At the r2SCAN meta-GGA level, monoclinic Cr5S8 (chromium sulfide) (space group C2/m) shows a states at the Fermi level per eV per atom of its element (Cr 3d) of 0.21 and a states at the Fermi level per eV per atom of its element (S 3p) of 0.18. According to r2SCAN meta-GGA, Zr2PN (space group P63/mmc) has a states at the Fermi level per eV per atom of its element (Zr 4d) of 0.24, a states at the Fermi level per eV per atom of its element (P 3p) of 0.029 and a states at the Fermi level per eV per atom of its element (N 2p) of 0.026. At the r2SCAN meta-GGA level, rhombohedral intermetallic Ca4Ag2Zn (space group R-3m) shows a states at the Fermi level per eV per atom of its element (Ca 3d) of 0.91, a states at the Fermi level per eV per atom of its element (Ag 4d) of 0.034 and a states at the Fermi level per eV per atom of its element (Zn 3d) of 0.005. At the r2SCAN meta-GGA level, Sc12Ni6Te (space group Im-3) shows a states at the Fermi level per eV per atom of its element (Sc 3d) of 0.79, a states at the Fermi level per eV per atom of its element (Ni 3d) of 0.32, a states at the Fermi level per eV per atom of its element (Te 5s) of 0.028 and a states at the Fermi level per eV per atom of its element (Te 5p) of 0.078. According to r2SCAN meta-GGA, hexagonal TiNbCAs (space group P-6m2) has a states at the Fermi level per eV per atom of its element (Ti 3d) of 0.36, a states at the Fermi level per eV per atom of its element (Nb 4d) of 0.47, a states at the Fermi level per eV per atom of its element (C 2p) of 0.038, a states at the Fermi level per eV per atom of its element (As 4s) of 0.012 and a states at the Fermi level per eV per atom of its element (As 4p) of 0.059. According to r2SCAN meta-GGA, tetragonal intermetallic Nb5WMo4 (space group P4/mmm) has a states at the Fermi level per eV per atom of its element (Nb 4d) of 0.39, a states at the Fermi level per eV per atom of its element (W 5d) of 0.50 and a states at the Fermi level per eV per atom of its element (Mo 4d) of 0.52. At the r2SCAN meta-GGA level, Sc8C3NS3 (space group R-3m) shows a states at the Fermi level per eV per atom of its element (Sc 3d) of 0.37, a states at the Fermi level per eV per atom of its element (C 2p) of 0.047, a states at the Fermi level per eV per atom of its element (N 2p) of 0.007 and a states at the Fermi level per eV per atom of its element (S 3p) of 0.038. At the r2SCAN meta-GGA level, cubic intermetallic LaYSc2 (space group Fm-3m) shows a states at the Fermi level per eV per atom of its element (La 5d) of 0.94, a states at the Fermi level per eV per atom of its element (La 4f) of 0.18, a states at the Fermi level per eV per atom of its element (Y 4d) of 0.95 and a states at the Fermi level per eV per atom of its element (Sc 3d) of 1.00. According to r2SCAN meta-GGA, CrMnNi2 (space group I4/mmm) has a states at the Fermi level per eV per atom of its element (Cr 3d) of 0.78, a states at the Fermi level per eV per atom of its element (Mn 3d) of 0.20 and a states at the Fermi level per eV per atom of its element (Ni 3d) of 0.86. According to r2SCAN meta-GGA, tetragonal intermetallic SrRh4Sn6 (space group I-42m) has a states at the Fermi level per eV per atom of its element (Sr 4d) of 0.15, a states at the Fermi level per eV per atom of its element (Rh 4d) of 0.34, a states at the Fermi level per eV per atom of its element (Sn 5s) of 0.023 and a states at the Fermi level per eV per atom of its element (Sn 5p) of 0.20. At the r2SCAN meta-GGA level, orthorhombic Sr2Au5Ge3 (strontium gold germanide) (space group Ibam) shows a states at the Fermi level per eV per atom of its element (Sr 4d) of 0.37, a states at the Fermi level per eV per atom of its element (Au 5d) of 0.10, a states at the Fermi level per eV per atom of its element (Ge 4s) of 0.046 and a states at the Fermi level per eV per atom of its element (Ge 4p) of 0.48. According to r2SCAN meta-GGA, orthorhombic Rh6Be5As (rhodium beryllium arsenide) (space group Cmmm) has a states at the Fermi level per eV per atom of its element (Rh 4d) of 0.30, a states at the Fermi level per eV per atom of its element (As 4s) of 0.021 and a states at the Fermi level per eV per atom of its element (As 4p) of 0.10. At the r2SCAN meta-GGA level, NiMn10N8 (space group C2/m) shows a states at the Fermi level per eV per atom of its element (Ni 3d) of 0.25, a states at the Fermi level per eV per atom of its element (Mn 3d) of 0.43 and a states at the Fermi level per eV per atom of its element (N 2p) of 0.12. At the r2SCAN meta-GGA level, tetragonal YCoC (yttrium cobalt carbide) (space group P42/mmc) shows a states at the Fermi level per eV per atom of its element (Y 4d) of 0.080, a states at the Fermi level per eV per atom of its element (Co 3d) of 0.51 and a states at the Fermi level per eV per atom of its element (C 2p) of 0.084. According to r2SCAN meta-GGA, hexagonal intermetallic YV6Sn6 (space group P6/mmm) has a states at the Fermi level per eV per atom of its element (Y 4d) of 0.15, a states at the Fermi level per eV per atom of its element (V 3d) of 0.52, a states at the Fermi level per eV per atom of its element (Sn 5s) of 0.009 and a states at the Fermi level per eV per atom of its element (Sn 5p) of 0.088. At the r2SCAN meta-GGA level, cubic intermetallic MgHfIrZn (space group F-43m) shows a states at the Fermi level per eV per atom of its element (Hf 5d) of 1.09, a states at the Fermi level per eV per atom of its element (Ir 5d) of 0.39 and a states at the Fermi level per eV per atom of its element (Zn 3d) of 0.023. At the r2SCAN meta-GGA level, tetragonal Hf4GaSb (hafnium gallium antimonide) (space group P4/mcc) shows a states at the Fermi level per eV per atom of its element (Hf 5d) of 0.49, a states at the Fermi level per eV per atom of its element (Ga 4s) of 0.007, a states at the Fermi level per eV per atom of its element (Ga 4p) of 0.15, a states at the Fermi level per eV per atom of its element (Sb 5s) of 0.010 and a states at the Fermi level per eV per atom of its element (Sb 5p) of 0.061. At the r2SCAN meta-GGA level, tetragonal CrPd14Te (chromium palladium telluride) (space group P4/mmm) shows a states at the Fermi level per eV per atom of its element (Cr 3d) of 1.66, a states at the Fermi level per eV per atom of its element (Pd 4d) of 1.09, a states at the Fermi level per eV per atom of its element (Te 5s) of 0.11 and a states at the Fermi level per eV per atom of its element (Te 5p) of 0.34. At the r2SCAN meta-GGA level, cubic Zr6Zn23As (zirconium zinc arsenide) (space group Fm-3m) shows a states at the Fermi level per eV per atom of its element (Zr 4d) of 1.06, a states at the Fermi level per eV per atom of its element (Zn 3d) of 0.012, a states at the Fermi level per eV per atom of its element (As 4s) of 0.038 and a states at the Fermi level per eV per atom of its element (As 4p) of 0.050. According to r2SCAN meta-GGA, AuZn5Ga2 (space group Cm) has a states at the Fermi level per eV per atom of its element (Au 5d) of 0.062, a states at the Fermi level per eV per atom of its element (Zn 3d) of 0.009, a states at the Fermi level per eV per atom of its element (Ga 4s) of 0.079 and a states at the Fermi level per eV per atom of its element (Ga 4p) of 0.38. At the r2SCAN meta-GGA level, L12 Mn3Ir (space group Pm-3m) shows a states at the Fermi level per eV per atom of its element (Mn 3d) of 0.32 and a states at the Fermi level per eV per atom of its element (Ir 5d) of 0.23. According to r2SCAN meta-GGA, MgGaAlGe (space group R3m) has a states at the Fermi level per eV per atom of its element (Ga 4s) of 0.044, a states at the Fermi level per eV per atom of its element (Ga 4p) of 0.29, a states at the Fermi level per eV per atom of its element (Al 3p) of 0.080, a states at the Fermi level per eV per atom of its element (Ge 4s) of 0.012 and a states at the Fermi level per eV per atom of its element (Ge 4p) of 0.23. At the r2SCAN meta-GGA level, hexagonal Y5In3S (yttrium indium sulfide) (space group P63/mcm) shows a states at the Fermi level per eV per atom of its element (Y 4d) of 0.78, a states at the Fermi level per eV per atom of its element (In 5s) of 0.017, a states at the Fermi level per eV per atom of its element (In 5p) of 0.50 and a states at the Fermi level per eV per atom of its element (S 3p) of 0.083. According to r²SCAN+rVV10, tetragonal CsCd4Sb3 (cesium cadmium antimonide) (space group P4/mmm) has a states at the Fermi level per eV per atom of its element (Cd 4d) of 0.005, a states at the Fermi level per eV per atom of its element (Sb 5s) of 0.00 and a states at the Fermi level per eV per atom of its element (Sb 5p) of 0.16.